Calculated properties

When CaYAgS3 (space group R3m) is calculated with DFT (r2SCAN), the formation energy from the elements is -1.83 eV per atom.